First-principles data

Calculations on the gas-phase reaction between IrH(CO)$_4$ and NH$_2$ yielding Ir(CO)$_4$ and NH$_3$ by abstraction with ωB97X-D3(BJ) yield a bond length r(Ir–H) (reactant 1, reacting bond) of 1.62 Å, a Mayer bond order of the reacting Ir-H bond in the first reactant of 0.76 and a Hirshfeld charge of Ir in the first reactant of -0.02 e.